{"compound": "gaseous SiH2Ph", "system": "name: dihydrido(phenyl)silicon", "method": "ωB97X-D3(BJ)", "zero-point energy [eV]": 2.917}
{"compound": "P segregated to the coincidence interface between Mo(110) and TiN(001)", "system": "area per solute 0.84 nm², supercell with 12:10 surface cells, rotation angle 26.2°, in-plane strains in TiN of -1.9% and -4.1%", "method": "RPBE", "remark": "the same calculation in r2SCAN missed its lab check; an idealized interface, with no sites tried inside the TiN; the fracture surfaces are metastable", "free-surface minus interface segregation energy per solute atom (Rice-Wang, negative = embrittling), with the solute on the TiN fracture surface [eV]": 2.97}
{"compound": "gas-phase reaction Co(SiH3)(CO)4 → Co(SiH3)(CO)3 + CO", "method": "PBE0-D3(BJ)", "remark": "this method missed its lab check", "DH_298 (bond dissociation enthalpy) [kJ mol⁻¹]": 156.0, "reaction entropy at 298 K and 1 bar [J/(mol K)]": 158}
{"compound": "SiH3(NMe2) adsorbed on Si(111), with one H on each top Si atom", "system": "coverage 0.87 per nm², intact", "method": "r2SCAN+rVV10", "Bader charge on the adsorbate (net, positive for electron loss) [e]": 0.00, "VL shift upon adsorption [eV]": -0.10}
{"compound": "[SnF2(OH)3(H2O)]− in water", "system": "octahedral, S = 0", "method": "B3LYP-D4/C-PCM with no outer waters", "max. harmonic vib. freq. [cm^-1]": 3810}
{"compound": "amorphous indium gallium zinc oxide with an atomic ratio of In:Ga:Zn = 1:3:6", "system": "Zn atom (neighbours O at 1.97, 2.03, 2.07, 2.13 and 2.14 Å; nearest metal Ga at 2.79 Å; 3.32 Å from the defect) at interstitial H (charge 0; as H on metal; nearest metals Zn at 1.8 Å, Zn at 2.4 Å, Ga at 2.7 Å, Ga at 2.8 Å and In at 3.3 Å)", "method": "HSE06 on r2SCAN geometries", "remark": "a learned potential made the glass; the structure isn't a minimum in HSE06; the isotropic part lacks core polarization; this form is never the stable one in HSE06", "isotropic ⁶⁷Zn hyperfine coupling constant [MHz]": -2.9, "⁶⁷Zn hyperfine principal value (smallest in magnitude) [MHz]": -2.7, "⁶⁷Zn HFC tensor principal value of intermediate magnitude [MHz]": -2.9, "⁶⁷Zn hyperfine principal value (largest in magnitude) [MHz]": -3.1}
{"compound": "monoclinic ZnGaInO4", "space_group": "P2/m, No. 10", "system": "N–H defect pair (N_O–H_i), Ga and Zn ordered in rows, charge 0, Cs symmetry, local vibrational mode: the 2nd highest of 3, a bend or wag of H across its bond to N", "method": "DFT-r2SCAN", "vibrational frequency in the harmonic approximation [cm^-1]": 990, "localised-mode wavenumber in the harmonic approximation for ¹⁵N rather than ¹⁴N on the defect's N site [cm^-1]": 988}
{"compound": "bare copper(111)", "system": "1-hexene adsorbed, 0.88 nm² periodic slab, gas held at 10 Pa", "method": "transition-state theory on rev-vdW-DF2//r2SCAN+rVV10", "remark": "this method missed its lab check on desorption", "log10 of the equilibrium fractional coverage by the intact molecule at 250 °C, ignoring reactions": -7.4}
{"compound": "bare ruthenium(0001)", "system": "reaction RuCpEt(CO)2 → C9H9O2Ru* + H* (by C-H scission; RuCpEt(CO)2 = dicarbonyl(cyclopentadienyl)(ethyl)ruthenium) at a full inhibitor layer of acetylacetone (enol) (bound by Hacac → C5H7O2* + ½ H2; 2.5 per nm²), less one molecule per cell,, 1.57 nm² periodic slab, gas held at 10 Pa", "method": "transition-state theory on optB88-vdW//r2SCAN+rVV10", "remark": "not checked against measurements; assumes that the H is carried off; with estimated vibrations", "base-10 logarithm of the per-site net rate in s⁻¹ at 150 °C, assuming no competing reactions": 2.1, "base-10 logarithm of the per-site net rate in s⁻¹ at 250 °C, assuming no competing reactions": 1.1, "base-10 logarithm of the per-site net rate in s⁻¹ at 350 °C, assuming no competing reactions": 0.5}
{"compound": "2H-WSe2", "space_group": "P63/mmc", "system": "Ba on W's site", "method": "DFT-HSE06", "ε(-/2-) − Ev [eV]": 1.04, "Ec − ε(-/2-) [eV]": 0.47}
{"compound": "gas-phase dissociative electron attachment e⁻ + Sb(NMe2)2 → Sb(NMe2)⁻ + NMe2", "method": "B2GP-PLYP-D3(BJ)//ωB97X-D3(BJ)", "remark": "not checked against measurements", "minimum energy thermochemically required for the reaction at 0 K [eV]": 1.11}
{"compound": "a-Si3N4 with 4.3 NH2 sites and 4.3 NH sites per nm² of surface", "system": "surface N atom (bonded to 2 H and Si, and to Cl of the adsorbate; 0.9 Å below the adsorbate-free surface's top heavy atom) beside intact adsorbed Cl2, adsorbed at an areal density of 0.86/nm²", "method": "r2SCAN ΔSCF on r2SCAN+rVV10 geometries", "remark": "its lab check passed, but had no case like this; one small patch, and a learned potential made the glass; the surface is metastable, as it has a lower form", "N 1s XPS binding energy referred to the vacuum level of the surface before adsorption and calibrated to a single measured peak [eV]": 403.31, "N 1s binding energy shift relative to the substrate peak [eV]": 2.29, "initial-state component of the N 1s binding energy shift with respect to the substrate line [eV]": 2.33, "N 1s core-level shift from the substrate line (final-state part only) [eV]": -0.04}
{"compound": "the reaction (Cp)* → CHCHCHCHCH* on Rh(111)", "method": "harmonic transition-state theory on RPBE//rev-vdW-DF2", "log10 kf(200 °C) in s⁻¹": 0.6, "log10 kf(300 °C) in s⁻¹": 2.8, "log10 kf(400 °C) in s⁻¹": 4.3, "log10 kr (s⁻¹) for the reverse reaction at 300 °C": 6.4}
{"compound": "a single W adatom on Ta(110)", "method": "r2SCAN+rVV10", "remark": "this method missed its lab check on barriers", "hopping diffusion barrier E_hop along the lowest-barrier direction [eV]": 0.787}
{"compound": "dissociative electron ionisation of an isolated IrBr molecule (products: Ir, Br⁺, 2 e⁻)", "method": "B2GP-PLYP-D3(BJ)//ωB97X-D3(BJ)", "remark": "not checked against measurements; includes a large, rough spin-orbit shift", "minimum energy thermochemically required for the reaction at 0 K [eV]": 14.69}
{"compound": "bare W(110)", "system": "reaction [C4H10O3P]* + Mo(CO)6 → [C4H10O3P]Mo(CO)5* + CO at a full inhibitor layer of butylphosphonic acid (bound by BuPO3H2 → PC4H10O3* + ½ H2; 5.4 per nm²), less one molecule per cell,, 1.48 nm² cell", "method": "r2SCAN+rVV10", "remark": "not checked against measurements; a higher saddle may lie on the way; from a constrained structure, not a true saddle; the reference layer relaxed to a lower form", "transition-state energy relative to the separated reactants [eV]": 1.46, "activation energy Ea referenced to the adsorbed state [eV]": 2.00}